DFT results

Nb5Mo (space group P4/mmm) by r²SCAN+rVV10 → shear elastic modulus 40 GPa, Young's modulus (Y) 111 GPa
BiInO2 (space group Pnma) by r²SCAN+rVV10 → shear elastic modulus 42 GPa, Young's modulus (Y) 113 GPa
Ca2HfO4 (space group Pbca) by DFT (r2SCAN) → shear elastic modulus 67 GPa, Young's modulus (Y) 173 GPa
Ge3LaV (space group P6_3/mmc) by DFT (r2SCAN) → shear elastic modulus 68 GPa, Young's modulus (Y) 162 GPa
CoSi7Zr16 (space group I422) by DFT (r2SCAN) → shear elastic modulus 80 GPa, Young's modulus (Y) 198 GPa
GeRh6Ti5 (space group P2/m) by DFT (r2SCAN) → shear elastic modulus 80 GPa, Young's modulus (Y) 214 GPa
Cu2HgS2Se2Si (space group C2) by r²SCAN+rVV10 → shear elastic modulus 27 GPa, Young's modulus (Y) 73 GPa
NiSi2Y (space group Cmcm) by DFT (r2SCAN) → shear elastic modulus 73 GPa, Young's modulus (Y) 184 GPa
S4SbY6 (space group Cmcm) by DFT (r2SCAN) → shear elastic modulus 43 GPa, Young's modulus (Y) 110 GPa
NRe2Zr4 (space group Fd-3m) by DFT (r2SCAN) → shear elastic modulus 82 GPa, Young's modulus (Y) 216 GPa
CaLu2Te4 (space group P2/m) by DFT (r2SCAN) → shear elastic modulus 25 GPa, Young's modulus (Y) 61 GPa
Ni5Ge3 (space group C2/c) by DFT (r2SCAN) → shear elastic modulus 64 GPa, Young's modulus (Y) 173 GPa
zinc-blende InP by DFT (r2SCAN) → shear elastic modulus 34.3 GPa, Young's modulus (Y) 88.2 GPa; vs experiment: shear modulus 36.5 GPa (zincblende, isotropic polycrystal average), Young's modulus 86 GPa
InS2Sc (space group P6_3/mmc) by DFT (r2SCAN) → shear elastic modulus 31 GPa, Young's modulus (Y) 77 GPa
BaYMg17 (space group R3m) by DFT (LDA) → shear elastic modulus 25 GPa, Young's modulus (Y) 61 GPa
Cu7Ge (space group P-6m2) by DFT (r2SCAN) → shear elastic modulus 50 GPa, Young's modulus (Y) 135 GPa
InIr2Sc (space group P4/mmm) by DFT (r2SCAN) → shear elastic modulus 74 GPa, Young's modulus (Y) 196 GPa
Au3Zr2 (space group P4/nmm) by DFT-PBEsol → shear elastic modulus 58 GPa, Young's modulus (Y) 156 GPa
BNi2Rh (space group Pnma) by DFT (r2SCAN) → shear elastic modulus 79 GPa, Young's modulus (Y) 215 GPa
pabstite (BaO9Si3Sn) by DFT (r2SCAN) → shear elastic modulus 55 GPa, Young's modulus (Y) 143 GPa
PPt3Y (space group P4mm) by DFT (r2SCAN) → shear elastic modulus 72 GPa, Young's modulus (Y) 191 GPa
KLuSe3Zn (space group Cmcm) by DFT (r2SCAN) → shear elastic modulus 13 GPa, Young's modulus (Y) 34 GPa
Ba3CaNb2O9 (space group P-3m1) by DFT (r2SCAN) → shear elastic modulus 78 GPa, Young's modulus (Y) 196 GPa
Gd2N3Zr (space group P-3m1) by DFT (r2SCAN) → shear elastic modulus 135 GPa, Young's modulus (Y) 328 GPa